Cs5AuO2Te (P4/mmm) by LAK → electron effective mass 1.02 m0